[GGA-PBE] TlF (Fm3̄m, cubic): mass per unit volume = 8.06 g/cm3, signed distance to the hull of all other phases (positive above) = 36 meV per atom, atomisation energy per atom = 3.28 eV/atom [observed: TlF (Pbcm): density 8.36 g/cm³ (293 K), cohesive energy 582 kJ/mol (heats of formation)]
[r2SCAN+rVV10] Bi₂AlSe₂BrCl₄ (P1̄, triclinic): mass per unit volume = 4.94 g/cm3, signed distance to the hull of all other phases (positive above) = -3 meV per atom, atomisation energy per atom = 3.28 eV/atom
[r²SCAN] NiS (P42/m): mass per unit volume = 5.22 g/cm3, atomisation energy per atom = 4.23 eV/atom, electronic DOS g(E_F) = 0.06 per eV per atom [observed: NiS (phase not stated): density 5.5 g/cm³ (298 K, hexagonal), cohesive energy 189 kcal/mol]
[r²SCAN] Pb₄Cu₃RuO₁₂ (R3, rhombohedral): mass per unit volume = 8.79 g/cm3, signed distance to the hull of all other phases (positive above) = 63 meV per atom, atomisation energy per atom = 4.09 eV/atom, electronic DOS g(E_F) = 0.33 per eV per atom
[r²SCAN] U₂NiSi₃ (P6/mmm, hexagonal): mass per unit volume = 9.20 g/cm3, signed distance to the hull of all other phases (positive above) = -17 meV per atom, atomisation energy per atom = 5.51 eV/atom, electronic DOS g(E_F) = 0.72 per eV per atom
[r2SCAN+rVV10] CsHg₂AuI₆ (P1, triclinic): mass per unit volume = 6.14 g/cm3, signed distance to the hull of all other phases (positive above) = 30 meV per atom, atomisation energy per atom = 2.04 eV/atom
[r2SCAN+U] K₃Fe₂(PO₄)₃ (C2/c, monoclinic): mass per unit volume = 3.00 g/cm3, signed distance to the hull of all other phases (positive above) = -11 meV per atom
[r2SCAN+rVV10] LuAgSe₂ (P4̄2₁m, tetragonal): mass per unit volume = 7.90 g/cm3, signed distance to the hull of all other phases (positive above) = 0 meV per atom, atomisation energy per atom = 4.63 eV/atom [observed: LuAgSe2 (orthorhombic, AgErSe2 type, P212121): density 7.64 g/cm³ (X-ray density)]